Ga2Al3 (C2/m, No. 12), (001) biaxial strain, ε = -2.4% by DFT-PBE (remark: doubtful) -> strain energy per atom 5.112 meV atom⁻¹
HfTiGeSi3 (C2, No. 5), ε_biax = +2.4% in the (001) plane, all other strains zero by DFT-PBE (remark: doubtful) -> strain energy per atom 15.87 meV atom⁻¹
Bi2Te3 (R-3m, No. 166), (0001) biaxial strain, ε = +2% by GFN1-xTB (tight binding) -> strain energy per atom 3.229 meV atom⁻¹, average in-plane stress (σ_xx + σ_yy)/2 (tensile > 0) 0.862 GPa
LiNbO3-type LiTaO3, -1.5% uniaxial deformation along [11-20] by PET-MAD-S 1.6+D3(BJ) (machine-learned potential) -> strain energy per atom 1.553 meV atom⁻¹, uniaxial tensile stress (negative in compression) -3.182 GPa
KScBr4 (Cmmm, No. 65), +3% shear deformation between [001] and [100] by SevenNet-0 (machine-learned potential) -> strain energy per atom 1.307 meV atom⁻¹, shear stress σ_s 0.374 GPa
Rh5PtB6 (R32, No. 155), (0001) biaxial strain, ε = -0.5% by MACE-MPA-0 (machine-learned potential) -> strain energy per atom 0.526 meV atom⁻¹, average in-plane stress (σ_xx + σ_yy)/2 (tensile > 0) -1.643 GPa
SnGe3 (P3m1, No. 156), -2.4% uniaxial deformation along [0001] by DFT-PBEsol -> strain energy per atom 5.642 meV atom⁻¹, uniaxial tensile stress (negative in compression) -2.882 GPa
ZrCuInBi (P4/nmm, No. 129), ε_biax = +2% in the (001) plane, all other strains zero by MACE-MPA-0 (machine-learned potential) -> strain energy per atom 10.15 meV atom⁻¹, average in-plane stress (σ_xx + σ_yy)/2 (tensile > 0) 3.531 GPa
HfTi2C3 (C2/m, No. 12), ε = +2% along [100], all other strain components zero by DFT-PBE -> strain energy per atom 5.539 meV atom⁻¹, uniaxial tensile stress (negative in compression) 8.947 GPa
In3GaTe4 (I422), +1.5% biaxial strain in the (001) plane by PET-MAD-S 1.6 (machine-learned potential) -> strain energy per atom 1.780 meV atom⁻¹, average in-plane stress (σ_xx + σ_yy)/2 (tensile > 0) 0.581 GPa
Y2Sc3InN6 (Cm, No. 8), ε_biax = -3.6% in the (001) plane, all other strains zero by SevenNet-0 (machine-learned potential) -> strain energy per atom 46.87 meV atom⁻¹, average in-plane stress (σ_xx + σ_yy)/2 (tensile > 0) -17.48 GPa
Si3Ge2C3 (Cmm2, No. 35), (001) biaxial strain, ε = -0.75% by DFT-PBE -> strain energy per atom 1.388 meV atom⁻¹, average in-plane stress (σ_xx + σ_yy)/2 (tensile > 0) -2.151 GPa
EuCo2Si2 (I4/mmm, No. 139), (001) biaxial strain, ε = -3% by MACE-MPA-0 (machine-learned potential) -> strain energy per atom 18.27 meV atom⁻¹, average in-plane stress (σ_xx + σ_yy)/2 (tensile > 0) -6.071 GPa
Cd2SeTe (R3m, No. 160), (0001) biaxial strain, ε = -1% by PBE+D3(BJ) -> strain energy per atom 1.431 meV atom⁻¹, average in-plane stress (σ_xx + σ_yy)/2 (tensile > 0) -0.727 GPa
CuZr (Pm-3m, No. 221), ε_biax = +3% in the (111) plane, all other strains zero by EAM (force field) -> strain energy per atom 25.19 meV atom⁻¹, average in-plane stress (σ_xx + σ_yy)/2 (tensile > 0) 7.531 GPa
Hf3Zr2N5 (R-3m), -1.5% biaxial strain in the (0001) plane by MACE-MPA-0 (machine-learned potential) -> strain energy per atom 7.199 meV atom⁻¹, average in-plane stress (σ_xx + σ_yy)/2 (tensile > 0) -6.578 GPa
wurtzite ZnS, (0001) biaxial strain, ε = -0.5% by DFT-PBE -> strain energy per atom 0.563 meV atom⁻¹, average in-plane stress (σ_xx + σ_yy)/2 (tensile > 0) -0.726 GPa
TaC (F-43m), +6.75% shear strain between [001] and [110] by PET-MAD-S 1.6 (machine-learned potential) -> strain energy per atom 17.45 meV atom⁻¹, shear stress σ_s 6.167 GPa
LiGaGe (P6_3mc, No. 186), (0001) biaxial strain, ε = -1% by DFT-PBEsol -> strain energy per atom 1.792 meV atom⁻¹, average in-plane stress (σ_xx + σ_yy)/2 (tensile > 0) -1.676 GPa
W3MoC4 (Amm2), +1.5% uniaxial strain along [100] by MACE-MPA-0 (machine-learned potential) -> strain energy per atom 4.206 meV atom⁻¹, uniaxial tensile stress (negative in compression) 8.677 GPa
Bi2S3 (R-3m), +2% uniaxial strain along [11-20], other dimensions held by PBEsol+D3(BJ) -> strain energy per atom 3.268 meV atom⁻¹, uniaxial tensile stress (negative in compression) 2.113 GPa
body-centered cubic V, (110) biaxial strain, ε = +0.5% by PET-MAD-S 1.6 (machine-learned potential) -> strain energy per atom 0.173 meV atom⁻¹, average in-plane stress (σ_xx + σ_yy)/2 (tensile > 0) 0.479 GPa
HfSn2S4Se2, two-dimensional (2D) nanosheet, -2.4% in-plane biaxial strain by PET-MAD-S 1.6 (machine-learned potential) -> strain energy per atom 13.12 meV atom⁻¹, mean in-plane 2D stress (positive = tensile) -2.286 N/m
Y3InN4 (R-3m, No. 166), (0001) biaxial strain, ε = +1.2% by DFT-PBE -> strain energy per atom 4.490 meV atom⁻¹, average in-plane stress (σ_xx + σ_yy)/2 (tensile > 0) 4.116 GPa
rock-salt HfC (Fm-3m, No. 225), ε = +1.5% along [001], all other strain components zero by SevenNet-l3i5 (machine-learned potential) -> strain energy per atom 4.141 meV atom⁻¹, uniaxial tensile stress (negative in compression) 6.836 GPa
Li4MoFe3P4 (Amm2, No. 38), (100) biaxial strain, ε = -3% by DFT-PBE (remark: doubtful) -> strain energy per atom 12.12 meV atom⁻¹
TiMo6Al (Pm-3, No. 200), ε = +3% along [111], all other strain components zero by EAM (force field) -> strain energy per atom 14.96 meV atom⁻¹, uniaxial tensile stress (negative in compression) 9.586 GPa
WMoS2Se2, two-dimensional (2D) nanosheet, +0.8% in-plane biaxial strain by PET-OMat-S (machine-learned potential) -> strain energy per atom 1.687 meV atom⁻¹, mean in-plane 2D stress (positive = tensile) 1.090 N/m
ScInN2 (R-3m, No. 166), -1.5% uniaxial deformation along [0001] by HSE03 (remark: doubtful: it includes the strain energy of another functional's geometry) -> strain energy per atom 4.722 meV atom⁻¹
CaMgFeH6 (F-43m, No. 216), (110) biaxial strain, ε = +1.5% by DFT (LDA) -> strain energy per atom 1.607 meV atom⁻¹, average in-plane stress (σ_xx + σ_yy)/2 (tensile > 0) 2.333 GPa
Ti2S3O (Amm2, No. 38), ε = +1.6% along [010], all other strain components zero by DFT (LDA) (remark: doubtful: it includes the strain energy of another functional's geometry) -> strain energy per atom 7.459 meV atom⁻¹
NaLi7O4 (P-43m, No. 215), +4.5% shear deformation between [110] and [001] by PET-OMat-S (machine-learned potential) -> strain energy per atom 1.049 meV atom⁻¹, shear stress σ_s 0.702 GPa